Simulation summary

Q: What does LDA give for ScAlN2 (P-4m2) (+1.5% biaxial strain in the (100) plane)?
A: The reciprocal of the direction-averaged inverse hole effective mass is 1.843 mₑ.

Task: estimate the PW91 result for zinc blende boron nitride.
Answer: reciprocal of the direction-averaged inverse hole effective mass 0.525 mₑ